Calculated properties

Compound  System  Functional  Remark  Harmonic wavenumber [cm^-1]
SiO₂(101) (α-cristobalite, 4.9 single silanols/nm²)  band of the Si-O stretch of OH bonded to Si (one mode per cell) at the reacting site after the step Hf-O-H* + Ti(OMe)4 → Hf-O-Ti(OMe)3* + MeOH (earlier: HfCl4 binds at O-H and loses Cl as HCl, then H2O replaces the grafted group's Cl with OH, releasing HCl (three times)), 1.6 nm² cell  DFT (PBEsol)  such values missed their lab check in r2SCAN+rVV10; the product may have lower forms  945